DFT results

- magnesium oxide (MgO), point defect Bi_{Mg}, 3.7% Bi doping: GGA-PBEsol length of lattice vector a 4.276 Å, average bond length at the dopant site (6 nearest neighbors) 2.321 Å, atomic volume change ΔΩ/Ω0 4.813 %
- IrSeTe in R3, Bi substituting for Te (site 2 of 2), 1 in 8: GGA-PBE length of lattice vector a 8.982 Å, c lattice constant 10.90 Å, average bond length at the dopant site (4 nearest neighbors) 2.759 Å, atomic volume change ΔΩ/Ω0 0.533 %